Simulation summary

- ordered Hf₀.₈Zr₀.₂Se₂, two-dimensional structure, +1.5% in-plane biaxial strain: GGA-PBEsol ionization energy 5.6 eV